Q: What does ωB97M-V/C-PCM//B3LYP-D4 give for OH⁻-induced splitting of Si(OH)3-OSiH3 (SiO2 model cluster) at its Si–O bond under aqueous conditions (no further explicit waters, etchant at 1 mol/L, associative path) (remark: this method missed its lab check; with so few waters the separated reactants lie too high, so the etchant seems too reactive)?
A: The Gibbs free energy of association of the separated reactants into the reactant complex at 25 °C is -71.6 kJ mol⁻¹, the Gibbs free energy of the first transition state (Si-O bond formation) relative to the separated reactants at 25 °C is -22.9 kJ mol⁻¹, the Gibbs free energy change for forming the intermediate adduct from the separated reactants at 25 °C is -69.6 kJ mol⁻¹, the Gibbs free energy of TS2 (Si–O bond cleavage) relative to the separated reactants at 25 °C is -49.5 kJ mol⁻¹ and the Gibbs free energy of the product complex relative to the separated reactants at 25 °C is -74.6 kJ mol⁻¹.